PBE+D3(BJ) run on tetragonal Mg1 O2 Sn1 in P4mm, tetragonal finished: calculated energy band gap = 1.46 eV